Calculated properties

Calculations on the metathesis reaction HfI4(g) + SiH3N(CH3)2(g) → Hf(N(CH3)2)I3(g) + SiH3I(g) with PBE0-D3(BJ)//ωB97X-D3(BJ) (remark: not checked against measurements) yield a molar reaction enthalpy ΔrH at T = 298 K of 11.2 kJ mol⁻¹.
With r2SCAN-D4//ωB97X-D3(BJ), we obtain for the metathesis reaction ZrF4 + AlI3 → ZrF3I + AlFI2 in the gas phase (remark: not checked against measurements) a molar reaction enthalpy ΔrH at T = 298 K of 3.0 kJ mol⁻¹.
With ωB97M-V//PBE0-D3(BJ), we obtain for the gas-phase reaction Bi(NEt2)3 → Bi(NHEt)(NEt2)2 + C2H4 (remark: not checked against measurements) a ΔH(298 K) of reaction of 74.6 kJ mol⁻¹, a ΔG (298 K, 1 bar) of 24 kJ mol⁻¹, a ΔG (500 K, 1 bar) of -12 kJ mol⁻¹ and a ΔG (700 K, 1 bar) of -47 kJ mol⁻¹.
Calculations on the gas-phase reaction HCl + cyclo[NHSiH2NHSiH2] → NH2SiH2NHSiH2Cl (second reactant: a molecular model of a silazane ring of two Si; surface modeled: silicon nitride) with ωB97M-V//ωB97X-D3(BJ) (remark: not checked against measurements; a structure keeps a stray imaginary mode) yield a molar reaction enthalpy ΔrH at T = 298 K of -133.0 kJ mol⁻¹, a reaction Gibbs energy ΔrG at 100 °C and 1 bar of -91.2 kJ mol⁻¹, a reaction Gibbs energy ΔrG at 200 °C and 1 bar of -79.5 kJ mol⁻¹, a reaction Gibbs energy ΔrG at 300 °C and 1 bar of -67.8 kJ mol⁻¹ and a reaction Gibbs energy ΔrG at 400 °C and 1 bar of -56.0 kJ mol⁻¹.
Calculations on the gas-phase reaction Hacac → CH3CCC(CH3)O + H2O (Hacac: acetylacetone (enol)) with r2SCAN+rVV10//PBE0-D3(BJ) (remark: not checked against measurements) yield an enthalpy change for the reaction at 298 K of 208.5 kJ mol⁻¹.
With PBE0-D3(BJ), we obtain for the gas-phase reaction CH3CH2CH2CH3 → CH3CH2CH2 + CH3 (remark: not checked against measurements) an enthalpy change for the reaction at 298 K of 364.0 kJ mol⁻¹ and a reaction entropy change, ΔSr, at 298 K and 1 bar of 182 J/(mol K).
With PW6B95-D3(BJ)//ωB97X-D3(BJ), we obtain for the gas-phase reaction C6H5NH2 + Si(OCH3)(OSiH3)3 → Si(OH)(OSiH3)3 + C6H5NHCH3 (second reactant: a molecular model of a methoxy group; surface modeled: silica) (remark: not checked against measurements) a molar reaction enthalpy ΔrH at T = 298 K of -23.6 kJ mol⁻¹.
With rev-vdW-DF2//PBE0-D3(BJ), we obtain for the gas-phase reaction Al(CH3CH(CH2)CH3)2(CH2CHCH2) → Al(CH3CH(CH2)CH3)(CH2CHCH2)(CH3CHCH2) + CH3 (remark: not checked against measurements) an enthalpy change for the reaction at 298 K of 309.5 kJ mol⁻¹.
Calculations on the gas-phase reaction Al(N(CH3)2)(CH3)2 → AlH(CH3)2 + CH3NCH2 with ωB97M(2)//PBE0-D3(BJ) (remark: the same calculation in ωB97M-V missed its lab check) yield an enthalpy change for the reaction at 298 K of 188.3 kJ mol⁻¹.
With CCSD(T)//PBE0-D3(BJ), we obtain for the gas-phase reaction WOCl → WO + Cl (remark: spin-orbit coupling is treated only roughly; a ground state's spin is unsure) an enthalpy change for the reaction at 298 K of 423.3 kJ mol⁻¹.
Calculations on the gas-phase oxidative addition Ir(EtCp) + CH3OH → IrH(CH3O)(EtCp) with PW6B95-D3(BJ)//ωB97X-D3(BJ) (remark: the same calculation in ωB97M-V missed its lab check on transition metals' reaction enthalpies; strong spin-orbit coupling is left out) yield a molar reaction enthalpy ΔrH at T = 298 K of -271.5 kJ mol⁻¹.
With CCSD(T)//PBE0-D3(BJ), we obtain for the gas-phase reaction HfCl3(NHiPr) → HfCl3(NH2) + propene (remark: not checked against measurements) a ΔH(298 K) of reaction of 76.0 kJ mol⁻¹.
With r2SCAN+rVV10//PBE0-D3(BJ), we obtain for the gas-phase reaction Al(N(CH3)2)F2 → Al(N(CH3)2)F + F (remark: not checked against measurements) an enthalpy change for the reaction at 298 K of 645.9 kJ mol⁻¹.
Calculations on the gas-phase reaction AlCl3 + NH3 → AlCl2(NH2) + HCl with ωB97M-V//PBE0-D3(BJ) (remark: not checked against measurements) yield a ΔH(298 K) of reaction of 49.7 kJ mol⁻¹, a ΔG (298 K, 1 bar) of 49 kJ mol⁻¹, a ΔG (500 K, 1 bar) of 47 kJ mol⁻¹ and a ΔG (700 K, 1 bar) of 45 kJ mol⁻¹.
With ωB97M-V//ωB97X-D3(BJ), we obtain for the gas-phase oxidative addition Rh(hfac)(CO)2 + H2 → RhH2(hfac)(CO)2 (hfac: hexafluoroacetylacetonate) (remark: this method missed its lab check on transition metals' reaction enthalpies) a molar reaction enthalpy ΔrH at T = 298 K of 37.0 kJ mol⁻¹, a reaction Gibbs energy ΔrG at 100 °C and 1 bar of 75.4 kJ mol⁻¹, a reaction Gibbs energy ΔrG at 200 °C and 1 bar of 86.3 kJ mol⁻¹, a reaction Gibbs energy ΔrG at 300 °C and 1 bar of 97.3 kJ mol⁻¹ and a reaction Gibbs energy ΔrG at 400 °C and 1 bar of 108.5 kJ mol⁻¹.
Calculations on the gas-phase reaction Be(OEt)2 → BeH(OEt) + MeCHO with CCSD(T)//PBE0-D3(BJ) (remark: not checked against measurements) yield a ΔH(298 K) of reaction of 200.6 kJ mol⁻¹.